Computed values

| Compound | Case | Method | Remark | Standard Gibbs energy change at 25 °C [kJ mol⁻¹] |
|---|---|---|---|---|
| aqueous conversion of [Ce(C4H4O6)(OH)(H2O)6] (square antiprismatic, doublet, ligand bound by 1 carboxyl O, protonated at alcohol O ×2) to [Ce(C4H4O6)(OH)(H2O)5] (pentagonal bipyramidal, doublet, ligand bound by 1 carboxyl O, protonated at alcohol O ×2) | balanced by liquid water; ligand, in any protonation state: L-tartrate | ωB97M-V/SMD//B3LYP-D4 with 12 explicit outer waters and a learned potential's vibrations | not checked against measurements; unsure by about 10 kJ/mol | 33.0 |
| the aqueous conversion of [Ce(NO3)(H2O)8]³⁺ (tricapped trigonal prismatic, singlet, ligand bound by 1 O) to [Ce(NO3)(H2O)7]³⁺ (capped square antiprismatic, singlet, ligand bound by 2 O) | balanced by liquid water; ligand, in any protonation state: nitrate | PBE0-D3(BJ)/SMD//B3LYP-D4 with no outer waters | not checked against measurements | -18.3 |
| aqueous conversion of [Cu(C5H10NO2S)(H2O)2] (tetrahedral, singlet, ligand bound by 1 amine N and 1 thioether S) to [Cu(C5H10NO2S)(H2O)] (seesaw, singlet, ligand bound by 1 amine N, 1 carboxyl O and 1 thioether S) | balanced by liquid water; ligand, in any protonation state: L-methioninate | ωB97M-V/SMD//B3LYP-D4 with 12 explicit outer waters and a learned potential's vibrations | not checked against measurements; unsure by about 10 kJ/mol | 5.0 |
| aqueous conversion of [Fe(CH2N5)(OH)(H2O)4] (octahedral, quintet, ligand bound by 1 ring N) to [Fe(CH2N5)(OH)(H2O)3] (trigonal bipyramidal, quintet, ligand bound by 1 ring N) | balanced by liquid water; ligand, in any protonation state: 5-aminotetrazolate | ωB97M-V/SMD//B3LYP-D4 with no outer waters | not checked against measurements | -4.5 |
| aqueous conversion of [Zr(C6H4NO2)(OH)3(H2O)] (distorted octahedral, singlet, ligand bound by 1 carboxyl O and 1 ring N) to [Zr(C6H4NO2)(OH)3] (trigonal bipyramidal, singlet, ligand bound by 1 carboxyl O and 1 ring N) | balanced by liquid water; ligand, in any protonation state: picolinate | r2SCAN-D4/SMD//B3LYP-D4 with no outer waters | not checked against measurements | 21.4 |
| the aqueous conversion of [Ta(C6H12NO3)(OH)2] (distorted octahedral, singlet, ligand bound by 3 alcohol O and 1 amine N) to [Ta(C6H12NO3)(OH)2(H2O)] (pentagonal bipyramidal, singlet, ligand bound by 3 alcohol O and 1 amine N) | balanced by liquid water; ligand, in any protonation state: triethanolamine | r2SCAN-D4/SMD//B3LYP-D4 with no outer waters | not checked against measurements | 23.8 |
| aqueous conversion of [VO(C2H5O7P2)(OH)(H2O)2]²⁻ (distorted octahedral, doublet, ligand bound by 2 phosphoryl O, protonated at alcohol O and phosphoryl O) to [VO(C2H5O7P2)(OH)(H2O)]²⁻ (square pyramidal, doublet, ligand bound by 2 phosphoryl O, protonated at alcohol O and phosphoryl O) | balanced by liquid water; ligand, in any protonation state: 1-hydroxyethane-1,1-diphosphonate | ωB97M-V/SMD//B3LYP-D4 with no outer waters | not checked against measurements | 4.6 |
| aqueous conversion of [Co(C2H7NO)2(H2O)2]³⁺ (octahedral, singlet, ligand bound by 2 alcohol OH and 2 amine N, protonated at coordinated alcohol O ×2) to [Co(C2H7NO)2(H2O)3]³⁺ (octahedral, quintet, ligand bound by 1 alcohol O, 1 alcohol OH and 1 amine N, protonated at amine N and coordinated alcohol O) | balanced by liquid water; ligand, in any protonation state: ethanolamine | PBE0-D3(BJ)/SMD//B3LYP-D4 with no outer waters | not checked against measurements | 16.7 |
| the aqueous conversion of [Ce(C2O4)2(OH)(H2O)2]²⁻ (distorted capped trigonal prismatic, doublet, ligand bound by 4 carboxyl O) to [Ce(C2O4)2(OH)]²⁻ (trigonal bipyramidal, doublet, ligand bound by 4 carboxyl O) | balanced by liquid water; ligand, in any protonation state: oxalate | ωB97M-V/SMD//B3LYP-D4 with no outer waters | not checked against measurements | -2.6 |
| aqueous conversion of [Fe(C6H5O2)(H2O)4]⁺ (octahedral, quintet, ligand bound by 1 phenolic O and 1 phenolic OH, protonated at coordinated phenolic O) to [Fe(C6H5O2)(H2O)5]⁺ (octahedral, quintet, ligand bound by 1 phenolic O, protonated at phenolic O) | balanced by liquid water; ligand, in any protonation state: catecholate | ωB97M-V/SMD//B3LYP-D4 with no outer waters | not checked against measurements | 7.6 |
| aqueous conversion of [TaO(C2O4)(OH)3]²⁻ (distorted octahedral, singlet, ligand bound by 2 carboxyl O) to [Ta(C2O4)(OH)5]²⁻ (pentagonal bipyramidal, singlet, ligand bound by 2 carboxyl O) | balanced by liquid water; ligand, in any protonation state: oxalate | PBE0-D3(BJ)/SMD//B3LYP-D4 with no outer waters | not checked against measurements | 31.8 |
| aqueous conversion of [Bi(H2PO4)2(H2O)4]⁺ (distorted pentagonal pyramidal, singlet, ligand bound by 2 phosphoryl O, protonated at phosphoryl O ×4) to [Bi(H2PO4)2(H2O)5]⁺ (pentagonal bipyramidal, singlet, ligand bound by 2 phosphoryl O, protonated at phosphoryl O ×4) | balanced by liquid water; ligand, in any protonation state: phosphate | LC-ωPBE-D3(BJ)/SMD//B3LYP-D4 with no outer waters | not checked against measurements | 16.4 |
| aqueous conversion of [Hg(C2O4)2(H2O)2]²⁻ (distorted square pyramidal, singlet, ligand bound by 3 carboxyl O) to [Hg(C2O4)2]²⁻ (tetrahedral, singlet, ligand bound by 4 carboxyl O) | balanced by liquid water; ligand, in any protonation state: oxalate | ωB97M-V/SMD//B3LYP-D4 with no outer waters | not checked against measurements | -17.6 |
| the aqueous conversion of [Cu(H2PO4)3(H2O)2]⁻ (square pyramidal, doublet, ligand bound by 3 phosphoryl O, protonated at phosphoryl O ×6) to [Cu(H2PO4)3(H2O)3]⁻ (octahedral, doublet, ligand bound by 2 phosphoryl O and 1 phosphoryl OH, protonated at coordinated phosphoryl O and phosphoryl O ×5) | balanced by liquid water; ligand, in any protonation state: phosphate | LC-ωPBE-D3(BJ)/SMD//B3LYP-D4 with no outer waters | not checked against measurements | 40.6 |
| aqueous conversion of [MnBr(H2O)5]⁺ (octahedral, sextet) to [MnBr(H2O)4]⁺ (trigonal bipyramidal, sextet) | reaction balanced with liquid water | PBE0-D3(BJ)/SMD//B3LYP-D4 with no outer waters | not checked against measurements | 8.4 |
| the aqueous conversion of [Y(C6H4O2)(OH)(H2O)5] (dodecahedral, singlet, ligand bound by 2 phenolic O) to [Y(C6H4O2)(OH)(H2O)3] (octahedral, singlet, ligand bound by 2 phenolic O) | balanced by liquid water; ligand, in any protonation state: catecholate | ωB97M-V/SMD//B3LYP-D4 with no outer waters | not checked against measurements | 2.4 |
| the aqueous conversion of [Ru(NH3)2(H2O)4]⁴⁺ (octahedral, triplet) to [Ru(NH3)2(H2O)5]⁴⁺ (capped trigonal prismatic, singlet) | balanced by liquid water | ωB97M-V/SMD//B3LYP-D4 with no outer waters | not checked against measurements | 32.2 |
| aqueous conversion of [Zr(C4H3O6)(OH)2(H2O)2]⁻ (capped trigonal prismatic, singlet, ligand bound by 1 alcohol O, 1 alcohol OH and 1 carboxyl O, protonated at coordinated alcohol O) to [Zr(C4H4O6)(OH)3(H2O)2]⁻ (octahedral, singlet, ligand bound by 1 carboxyl O, protonated at alcohol O ×2) | balanced by liquid water; ligand, in any protonation state: L-tartrate | ωB97M-V/SMD//B3LYP-D4 with 12 explicit outer waters and a learned potential's vibrations | not checked against measurements; unsure by about 10 kJ/mol | 36.0 |
| aqueous conversion of [Zr(C4H4O6)(OH)(H2O)4]⁺ (distorted pentagonal bipyramidal, singlet, ligand bound by 1 alcohol O and 1 carboxyl O, protonated at alcohol O and carboxyl O) to [Zr(C4H4O6)(OH)(H2O)5]⁺ (dodecahedral, singlet, ligand bound by 1 alcohol O and 1 carboxyl O, protonated at alcohol O and carboxyl O) | balanced by liquid water; ligand, in any protonation state: L-tartrate | r2SCAN-D4/SMD//B3LYP-D4 with no outer waters | not checked against measurements | 14.7 |
| aqueous conversion of [Zr(C2H3O2)(OH)2(H2O)5]⁺ (dodecahedral, singlet, ligand bound by 1 carboxyl O) to [Zr(C2H3O2)(OH)2(H2O)2]⁺ (octahedral, singlet, ligand bound by 2 carboxyl O) | balanced by liquid water; ligand, in any protonation state: acetate | r2SCAN-D4/SMD//B3LYP-D4 with no outer waters | not checked against measurements | -2.0 |
| the aqueous conversion of [Cr(C2HO4)(H2O)4]²⁺ (octahedral, quartet, ligand bound by 2 carboxyl O, protonated at carboxyl O) to [Cr(C2HO4)(H2O)5]²⁺ (octahedral, quartet, ligand bound by 1 carboxyl O, protonated at carboxyl O) | balanced by liquid water; ligand, in any protonation state: oxalate | PBE0-D3(BJ)/SMD//B3LYP-D4 with no outer waters | not checked against measurements | -3.1 |
| aqueous conversion of [Mn(C2O4)2(H2O)2]²⁻ (distorted octahedral, sextet, ligand bound by 4 carboxyl O) to [Mn(C2O4)2(H2O)]²⁻ (trigonal bipyramidal, sextet, ligand bound by 4 carboxyl O) | balanced by liquid water; ligand, in any protonation state: oxalate | PBE0-D3(BJ)/SMD//B3LYP-D4 with no outer waters | not checked against measurements | -2.4 |
| aqueous conversion of [Co(C2H7O7P2)(H2O)4]²⁺ (octahedral, singlet, ligand bound by 2 phosphoryl O, protonated at alcohol O and phosphoryl O ×3) to [Co(C2H7O7P2)(H2O)5]²⁺ (octahedral, quintet, ligand bound by 1 phosphoryl O, protonated at phosphoryl O ×4) | balanced by liquid water; ligand, in any protonation state: 1-hydroxyethane-1,1-diphosphonate | PBE0-D3(BJ)/SMD//B3LYP-D4 with no outer waters | not checked against measurements | -0.8 |
| aqueous conversion of [Mn(C2O4)(OH)(H2O)3]⁻ (octahedral, sextet, ligand bound by 2 carboxyl O) to [Mn(C2O4)(OH)(H2O)]⁻ (tetrahedral, sextet, ligand bound by 2 carboxyl O) | balanced by liquid water; ligand, in any protonation state: oxalate | ωB97M-V/SMD//B3LYP-D4 with no outer waters | not checked against measurements | 9.3 |
| aqueous conversion of [Pb(C3H3O4)(H2O)3]⁺ (roughly square pyramidal, singlet, ligand bound by 2 carboxyl O, protonated at carboxyl O) to [Pb(C3H3O4)(H2O)2]⁺ (seesaw, singlet, ligand bound by 2 carboxyl O, protonated at carboxyl O) | balanced by liquid water; ligand, in any protonation state: malonate | r2SCAN-D4/SMD//B3LYP-D4 with no outer waters | not checked against measurements | 1.8 |
| aqueous conversion of [Hf(C6H8N3O2)(OH)3(H2O)] (capped octahedral, singlet, ligand bound by 1 amine N, 1 carboxyl O and 1 ring N, protonated at ring N) to [Hf(C6H8N3O2)(OH)3] (octahedral, singlet, ligand bound by 1 amine N, 1 carboxyl O and 1 ring N, protonated at ring N) | balanced by liquid water; ligand, in any protonation state: L-histidinate | ωB97M-V/SMD//B3LYP-D4 with 12 explicit outer waters and a learned potential's vibrations | not checked against measurements; unsure by about 10 kJ/mol | 13.0 |